Simulation summary

When Y/F co-substituted tetragonal Hf₀.₅Zr₀.₅O₂ of space group P42/nmc, with Y on 6.25% of cation sites and F on 3.12% of anion sites (stress-free, one quasi-random Hf15Zr15Y2O62F2 cell) is calculated with r²SCAN+rVV10, the volume per cation site is 33.67 Å³.

We ran r²SCAN+rVV10 on Hf₀.₅Zr₀.₅O₂:Ca (Pca2₁, 3.12% cation-site substitution, 1.56% of O sites vacant for charge balance) ((111) film at +2% biaxial strain, one quasi-random Zr16Hf15CaO63 cell) and found that its volume per cation site is 34.43 Å³, its mean polar displacement of the anions from their fluorite sites is 0.254 Å and its mean in-plane stress (positive if tensile) is 6.4 GPa.

We ran r²SCAN+rVV10 on Hf₀.₅Zr₀.₅O₂:Mg (Pca2₁, 3.12% cation-site substitution, 1.56% of O sites vacant for charge balance) ((111) film at -3% biaxial strain, one quasi-random Zr16Hf15MgO63 cell, lowest unconstrained path found for polarization reversal in 32 formula units) and found that its volume per cation site (at the transition state) is 32.80 Å³ and its calculated band gap (at the transition state) is 4.2 eV.

We ran r²SCAN+rVV10 on ZrO₂:Sc (Pca2₁, 12.5% cation-site substitution, 3.12% of O sites vacant for charge balance) (stress-free, one quasi-random Zr28Sc4O62 cell) (remark: the polar phase is strongly distorted) and found that its volume per cation site is 33.79 Å³ and its mean polar displacement of the anions from their fluorite sites is 0.212 Å.

When tetragonal (P42/nmc) ZrO2 with Gd on 6.25% of the cation sites and compensating vacancies on 1.56% of the O sites (clamped to the polar phase's (001) plane at -1% biaxial strain, in its own lowest orientation, one quasi-random Zr30Gd2O63 cell) is calculated with r²SCAN+rVV10, the volume per cation site is 33.70 Å³ and the mean in-plane stress (positive if tensile) is -1.9 GPa.

We ran r²SCAN+rVV10 on layered hexagonal Al₀.₇₅Sc₀.₂₅N doped with 16.7 cat% La, held flat (clamped to the wurtzite phase's (0001) plane at +2% biaxial strain, one quasi-random Al28Sc12La8N48 cell) and found that its volume per cation site is 24.21 Å³, its c/a ratio is 1.384 and its mean in-plane stress (positive if tensile) is -9.9 GPa.

We ran r²SCAN+rVV10 on polar orthorhombic (Pca21) ZrO2 with In on 12.5% of the cation sites and compensating vacancies on 3.12% of the O sites (stress-free, one quasi-random Zr28In4O62 cell) and found that its volume per cation site is 34.15 Å³ and its mean polar displacement of the anions from their fluorite sites is 0.242 Å.

When (In, Nb)-codoped t-Hf₀.₅Zr₀.₅O₂ (P42/nmc) with dopants on 12.5% and 12.5% of cation sites, respectively (stress-free, one quasi-random Hf12Zr12In4Nb4O64 cell) is calculated with r²SCAN+rVV10, the volume per cation site is 33.61 Å³.

We ran r²SCAN+rVV10 on layered hexagonal AlN doped with 8.33 cat% B, held flat (clamped to the wurtzite phase's (0001) plane at -2% biaxial strain, one quasi-random Al44B4N48 cell) and found that its volume per cation site is 18.67 Å³, its c/a ratio is 1.596 and its mean in-plane stress (positive if tensile) is -38.9 GPa.

When polar orthorhombic (Pca21) HfO2 with Yb on 6.25% of the cation sites and compensating vacancies on 1.56% of the O sites (stress-free, one quasi-random Hf30Yb2O63 cell) is calculated with r²SCAN+rVV10, the volume per cation site is 33.40 Å³ and the mean polar displacement of the anions from their fluorite sites is 0.273 Å.

We ran r²SCAN+rVV10 on zinc blende AlN doped with 45.8% Sc on the cation sites (stress-free, one quasi-random Al26Sc22N48 cell) and found that its volume per cation site is 24.21 Å³.

When polar orthorhombic (Pca2_1) Hf₀.₅Zr₀.₅O₂, Y on 6.25% of cation sites, Ti on 3.12% of cation sites, compensating O vacancies on 1.56% of O sites (stress-free, one quasi-random Zr15Hf14Y2TiO63 cell) is calculated with r²SCAN+rVV10, the volume per cation site is 33.79 Å³ and the mean polar displacement of the anions from their fluorite sites is 0.264 Å.

When antipolar o-ZrO₂ (Pbca) with 12.5% Er cation substitution compensated by 3.12% vacancies on the O sublattice (stress-free, one quasi-random Zr28Er4O62 cell) is calculated with r²SCAN+rVV10, the volume per cation site is 34.35 Å³.

When Sn-doped polar orthorhombic HfO₂ (Pca2₁) with Sn on 25% of cation sites (stress-free, one quasi-random Hf24Sn8O64 cell) is calculated with r²SCAN+rVV10, the volume per cation site is 33.33 Å³ and the mean polar displacement of the anions from their fluorite sites is 0.249 Å.

We ran r²SCAN+rVV10 on wurtzite Al0.75Sc0.25N with Mg on 12.5% of the cation sites and compensating vacancies on 4.17% of the N sites (stress-free, one quasi-random Al30Sc12Mg6N46 cell) and found that its volume per cation site is 23.16 Å³, its c/a ratio is 1.528 and its mean internal parameter u is 0.4045.

We ran r²SCAN+rVV10 on non-polar orthorhombic (Pbcn) HfO2 with Al on 6.25% of the cation sites and compensating vacancies on 1.56% of the O sites, with the dopants filling adjacent cation planes in turn, normal to the polar phase's c axis (stress-free, Hf30Al2O63 cell) and found that its volume per cation site is 35.91 Å³.